Y2Zr2N3 [P-1], neutral Zr-on-Y antisite, 35-atom cell, from the pure elements
functional: HSE06
remark: doubtful: it includes the strain energy of another functional's geometry
defect formation energy: 0.04 eV

Hg6S2Se3Te [P-4m2], V_Hg⁰ (site 2 of 3), 24-atom supercell, elemental reference states
functional: PBEsol
defect formation energy: 1.02 eV

Ni2Co3Fe2 [C2/m], (100) surface plane, 11.5 Å thick film
functional: HSE06
work function: 3.93 eV

Co3Cu4 [I4mm], (100) surface, 6.2 Å film
functional: r²SCAN
surface energy: 2.12 J/m²

PdPtMg4Ge2 [P-6m2], (11-20) surface plane, 4.4 Å thick film
functional: PBEsol
work function: 3.88 eV

BaAg2Sb2 [Cmme], Ca substituting for Ba, 1 in 6
functional: PBEsol
density of states within about 0.4 eV of the Fermi level: 0.286 states/eV per atom

WMoSeTe3, Bi substituting for Te (site 1 of 3) in a sheet, 1 in 18
functional: PBEsol
remark: doubtful
work function: 4.94 eV

AlGaZnSc [Pmmm], V_Sc⁰, 32 atoms per supercell
functional: PBEsol
density of states within about 0.4 eV of the Fermi level: 0.384 states/eV per atom

La2AsSe [Pmmn]
functional: HSE06
density of states within about 0.4 eV of the Fermi level: 0.304 states/eV per atom

Al4PtCa [Cmcm]
functional: PET-OMAD-S (machine-learned potential)
volume: 18.5 Å³ per atom

Ag3Al4 [R3m], Hg substituting for Al (site 4 of 4), 1 in 16
functional: SCAN
density of states within about 0.4 eV of the Fermi level: 0.262 states/eV per atom

Hg2Zn3Se5 [Cm], neutral Se interstitial, 30-atom cell, from the pure elements
functional: PBEsol
defect formation energy: 1.67 eV